formula, space group, system, experimental value, method, result
Cd₃HgS₂Se₂, "R3m, rhombohedral", -, -, DFT-r2SCAN, lattice parameter along the a axis 4.256 Å; unit-cell parameter c 41.67 Å
Pb₂CdSeTe₂, "Imm2, orthorhombic", -, -, DFT-r2SCAN, lattice parameter along the a axis 4.412 Å; length of lattice vector b 6.315 Å; unit-cell parameter c 13.25 Å; density 7.748 g/cm3; ⟨d_NN⟩ 3.052 Å; minimum atomic pair distance r_min 2.880 Å
Nb-Mo compound Nb₃Mo₅, "Im-3m, cubic", "Zr on the Nb site, site fraction 1/12", -, DFT-r2SCAN, "lattice parameter along the a axis 6.413 Å; ⟨d_NN⟩ (dopant site, 8-fold coordination) 2.808 Å; atomic volume change ΔΩ/Ω_0 0.560 %"
gold bismuth antimonide AuBi₂Sb, "R-3m, rhombohedral", -, -, DFT-r2SCAN, lattice parameter along the a axis 4.335 Å; unit-cell parameter c 21.01 Å; density 10.73 g/cm3; ⟨d_NN⟩ 3.003 Å; minimum atomic pair distance r_min 2.948 Å
ordered CdS₀.₂Se₀.₈, "I-4m2, tetragonal", "Ag on the Cd site (site 2 of 3), site fraction 1/15", -, DFT-r2SCAN, "lattice parameter along the a axis 4.271 Å; unit-cell parameter c 30.63 Å; ⟨d_NN⟩ (dopant site, 4-fold coordination) 2.619 Å; atomic volume change ΔΩ/Ω_0 -0.607 %"
Ca2Zn3GaGe4, C222, "Cd substituting for Zn (4-fold site), 1 in 9", -, DFT-r2SCAN, "lattice parameter along the a axis 6.202 Å; length of lattice vector b 6.164 Å; unit-cell parameter c 10.43 Å; ⟨d_NN⟩ (dopant site, 4-fold coordination) 2.723 Å; atomic volume change ΔΩ/Ω_0 1.621 %"
Y-Co-Al compound Y₂CoAl, "P4/mmm, tetragonal", "Sn on the Al site, site fraction 1/8", -, DFT-r2SCAN, "lattice parameter along the a axis 3.483 Å; unit-cell parameter c 7.244 Å; ⟨d_NN⟩ (dopant site, 14-fold coordination) 3.355 Å; atomic volume change ΔΩ/Ω_0 0.847 %"
SnGe3Si12, Cm, -, -, DFT-r2SCAN, lattice parameter along the a axis 6.797 Å; length of lattice vector b 3.924 Å; unit-cell parameter c 25.78 Å
cadmium zinc sulfide CdZn₂S₃, "Imm2, orthorhombic", "Ga on the Cd site, site fraction 1/5", -, DFT-r2SCAN, "lattice parameter along the a axis 3.889 Å; length of lattice vector b 11.81 Å; unit-cell parameter c 5.562 Å; ⟨d_NN⟩ (dopant site, 4-fold coordination) 2.466 Å; atomic volume change ΔΩ/Ω_0 -0.202 %"
Ba₂YO₃F, "P4/nmm, tetragonal", "Rb on the Ba site (5-fold site), site fraction 1/8", -, DFT-r2SCAN, "lattice parameter along the a axis 4.370 Å; unit-cell parameter c 13.69 Å; ⟨d_NN⟩ (dopant site, 5-fold coordination) 2.891 Å; atomic volume change ΔΩ/Ω_0 0.363 %"
Nb₄InC₂P, "P-6m2, hexagonal", "As on the P site, site fraction 1/4", -, DFT-r2SCAN, "lattice parameter along the a axis 3.256 Å; unit-cell parameter c 12.97 Å; ⟨d_NN⟩ (dopant site, 6-fold coordination) 2.601 Å; atomic volume change ΔΩ/Ω_0 0.611 %"
ScSi₂ (scandium disilicide), "C2/c, monoclinic", "Lu on the Sc site, site fraction 1/16", -, DFT-r2SCAN, "lattice parameter along the a axis 5.224 Å; length of lattice vector b 5.227 Å; unit-cell parameter c 15.17 Å; ⟨d_NN⟩ (dopant site, 10-fold coordination) 2.864 Å; atomic volume change ΔΩ/Ω_0 0.617 %"
zirconium titanium palladium silicide ZrTi₂PdSi₄, "Pm, monoclinic", "Ge on the Si site (next to 2 Pd, 2 Si and 4 Ti), 12.5% Ge doping", -, DFT-r2SCAN, "lattice parameter along the a axis 5.186 Å; length of lattice vector b 3.701 Å; unit-cell parameter c 6.616 Å; ⟨d_NN⟩ (dopant site, 8-fold coordination) 2.672 Å; atomic volume change ΔΩ/Ω_0 1.488 %"
lead tin sulfide PbSnS₂, "R3m, rhombohedral", -, -, r2SCAN+rVV10, lattice parameter along the a axis 4.025 Å; unit-cell parameter c 22.38 Å
yttrium indium selenide YInSe₂, "R3m, rhombohedral", -, -, DFT-HSE06, lattice parameter along the a axis 4.121 Å; unit-cell parameter c 23.57 Å; density 5.196 g/cm3; ⟨d_NN⟩ 2.967 Å; minimum atomic pair distance r_min 2.862 Å
ordered Cs₀.₂Rb₀.₈Br, "Immm, orthorhombic", -, -, DFT-HSE06, lattice parameter along the a axis 4.980 Å; length of lattice vector b 7.069 Å; unit-cell parameter c 24.95 Å; density 3.305 g/cm3; ⟨d_NN⟩ 3.488 Å; minimum atomic pair distance r_min 3.467 Å
thortveitite-type indium germanate, -, "Re on the In site, site fraction 1/6", -, DFT-r2SCAN, "lattice parameter along the a axis 6.841 Å; length of lattice vector b 8.723 Å; unit-cell parameter c 4.922 Å; ⟨d_NN⟩ (dopant site, 6-fold coordination) 2.017 Å; atomic volume change ΔΩ/Ω_0 0.108 %"
sodium gadolinium selenide NaGdSe₂, "R-3m, rhombohedral", -, "a = 4.166, c = 20.82 Å (α-NaFeO2 type, hexagonal axes)", DFT-PBEsol, lattice parameter along the a axis 4.132 Å; unit-cell parameter c 20.62 Å
Y-Nb-Pd compound YNb₂Pd₉, "I4/mmm, tetragonal", "Zn on the Pd site (site 1 of 4), site fraction 1/18", -, DFT-r2SCAN, "lattice parameter along the a axis 3.980 Å; unit-cell parameter c 24.14 Å; ⟨d_NN⟩ (dopant site, 12-fold coordination) 2.885 Å; atomic volume change ΔΩ/Ω_0 -0.291 %"
Sr₃LaTaAl₃O₁₂, "Amm2, orthorhombic", -, -, DFT-r2SCAN, lattice parameter along the a axis 3.884 Å; length of lattice vector b 10.85 Å; unit-cell parameter c 10.89 Å
SrTiSi₂O₇, "Cmcm, orthorhombic", "Sn on the Si site, site fraction 1/8", -, DFT-HSE06, lattice parameter along the a axis 5.344 Å; length of lattice vector b 14.86 Å; unit-cell parameter c 7.142 Å; atomic volume change ΔΩ/Ω_0 2.508 %
thallium zirconium telluride Tl₄ZrTe₄, "C2/m, monoclinic", -, -, DFT-HSE06, lattice parameter along the a axis 15.27 Å; length of lattice vector b 4.341 Å; unit-cell parameter c 11.38 Å; density 7.366 g/cm3; ⟨d_NN⟩ 3.032 Å; β angle of the conventional unit cell 121.9 °
2H-barium nickelate, -, "Sb on the Ni site, site fraction 1/12", -, DFT-r2SCAN, "lattice parameter along the a axis 5.674 Å; unit-cell parameter c 4.834 Å; ⟨d_NN⟩ (dopant site, 6-fold coordination) 1.980 Å; atomic volume change ΔΩ/Ω_0 2.035 %"
TaPtCuZn, F-43m, -, -, DFT-r2SCAN, lattice parameter along the a axis 6.166 Å; density 14.31 g/cm3; ⟨d_NN⟩ 2.670 Å; minimum atomic pair distance r_min 2.670 Å